Formula, Space group, Functional, Formation energy [eV per atom]
tetragonal AgCaIn, I4/mmm, PET-OMat-S (machine-learned potential), -0.4